{"compound": "FeCo7", "space_group": "P-6m2", "method": "SevenNet-l3i5 (machine-learned potential)", "B0 [GPa]": 112}
{"compound": "ordered GaAs0.8Sb0.2", "space_group": "Imm2", "system": "(100)-oriented surface, 8.2 Å slab", "method": "DFT (PBEsol)", "conduction band minimum below the vacuum level [eV]": 4.0}
{"compound": "Ni6GaSi", "space_group": "P4/mmm", "system": "Pt_Ni (next to 4 Ga and 8 Ni), site fraction 1/24", "method": "DFT (PBEsol)", "maximum local spin moment [μ_B]": 0.138}
{"compound": "Sb2SSeTe", "system": "Va_Te^{0} (3-fold site) in a sheet, 20-atom host supercell", "method": "MS2", "remark": "doubtful", "conduction band minimum below the vacuum level [eV]": 4.6}
{"compound": "rock-salt CdTe", "space_group": "Fm-3m", "method": "DFT (r2SCAN)", "density of states N(E) averaged over approximately EF ± 0.4 eV [states/eV per atom]": 0.292}
{"compound": "MoFeGa", "space_group": "I4mm", "system": "(100)-oriented surface, 5.7 Å slab", "method": "revPBE", "remark": "doubtful", "workfunction [eV]": 3.8}
{"compound": "WZrSi2", "space_group": "Pmc2_1", "method": "DFT (PBE)", "volume per atom [A^3/atom]": 16}
{"compound": "SnPtS2Se2", "space_group": "C2/m", "system": "ultrathin sheet, 2 monolayers", "method": "PBE+D3(BJ)", "calculated bandgap energy [eV]": 0.5}
{"compound": "ordered Hf0.5Ti0.5Si2", "space_group": "F222", "system": "(110)-oriented surface, 4.3 Å slab", "method": "PW91", "remark": "doubtful: it includes the strain energy of another functional's geometry", "surface energy per unit area [J/m^2]": 1.8}
{"compound": "NbWCN", "space_group": "P3m1", "system": "(11-20)-oriented surface, 7.3 Å slab", "method": "r²SCAN+SOC", "workfunction [eV]": 4.4}
{"compound": "LaCu2Ge2", "space_group": "I4/mmm", "system": "(100)-oriented surface, 4.2 Å slab", "method": "DFT (PBE)", "⟨dNN⟩ [Å]": 2.565, "film thickness measured between the outermost atomic centers [Å]": 2.368, "min. internuclear distance [Å]": 2.440}
{"compound": "hexagonal NbSi2", "method": "DFT (PBE)", "density of states N(E) averaged over approximately EF ± 0.4 eV [states/eV per atom]": 0.323}
{"compound": "half-Heusler MgPtSb", "space_group": "F-43m", "system": "(110) surface, 4.5 Å film", "method": "DFT (PBE)", "surface energy per unit area [J/m^2]": 0.8}
{"compound": "monoclinic ZrO2", "space_group": "P2_1/c", "system": "(001)-oriented surface, 10.3 Å slab", "method": "DFT-LDA", "conduction band minimum below the vacuum level [eV]": 3.9, "experiment": "ZrO2 (phase not stated): electron affinity 2.4 eV"}
{"compound": "Na3VO4", "space_group": "I-42m", "system": "Zr_V, site fraction 1/4", "method": "r²SCAN+D3(BJ)-ATM", "energy of substitution [eV]": 2.1}
{"compound": "ZnHgSTe", "space_group": "Pmm2", "system": "Sb substituting for Te, 1 in 8", "method": "DFT (r2SCAN)", "energy of substitution [eV]": 1.2}
{"compound": "ScAlSb2", "space_group": "R3m", "method": "DFT (PBE)", "unit-cell edge length a [Å]": 4.469, "unit cell dimension c [Å]": 23.03}
{"compound": "BaSrF2Cl2", "space_group": "Imma", "system": "(110)-oriented surface, 6.5 Å slab", "method": "DFT (PBE)", "conduction band minimum below the vacuum level [eV]": 1.5}
{"compound": "Cs2HfS3", "space_group": "P2_1/m", "method": "DFT (PBEsol)", "unit-cell edge length a [Å]": 8.266, "cell length b [Å]": 3.856, "unit cell dimension c [Å]": 10.81, "ρ [g/cm^3]": 5.248, "⟨dNN⟩ [Å]": 2.761, "∠(a, c) of the conventional cell [deg]": 97.09}
{"compound": "ordered W0.5Mo0.5Se2", "space_group": "Pmma", "method": "PBE+D3(BJ)", "remark": "doubtful", "me* [m₀]": 0.65}
{"compound": "Mo2As3P", "space_group": "Cm", "method": "DFT (PBEsol)", "average bond length from P to its 6 closest atoms [Å]": 2.528, "average bond length from As to its 6 closest atoms [Å]": 2.652}
{"compound": "monoclinic Ga2O3", "system": "(001)-oriented surface, 5.7 Å slab", "method": "DFT (PBE)", "E_vac − E_VBM [eV]": 6.8}
{"compound": "C54 TiGe2", "space_group": "Fddd", "method": "DFT (r2SCAN)", "density of states N(E) averaged over approximately EF ± 0.2 eV [states/eV per atom]": 0.331}
{"compound": "Si3Ge2Sn", "space_group": "Cm", "method": "rev-vdW-DF2", "enthalpy of formation [eV atom⁻¹]": 0.1}